Calculated properties

compound & system & method & remark & result \\
\hline
clean hexagonal La₂O₃(0001) & surface O atom (bonded to 3 La, and to N of the adsorbate; 0.6 Å above the adsorbate-free surface's top heavy atom) beside reacted NF3 (split into NO (with O from the slab, on La and O) and 3 × F (on La)), θ = 0.83 nm⁻² & r2SCAN ΔSCF on r2SCAN+rVV10 geometries & its lab check passed, but had no case like this; the substrate's O line converged slowly; other products may be lower & initial-state part of the O 1s shift (relative to the substrate's own line) 2.75 eV \\
cubic diamond (carbon) & complex of a substitutional oxygen dopant and a substitutional germanium dopant, charge +2, atom: O with 3 C at 1.63 to 1.64 Å and 1 Ge at 1.82 Å, part of the defect & r2SCAN ΔSCF & such values missed their lab check; one k-point can split like atoms by about 0.3 eV & initial-state part of the O 1s shift (relative to interstitial O at charge 0) 6.38 eV \\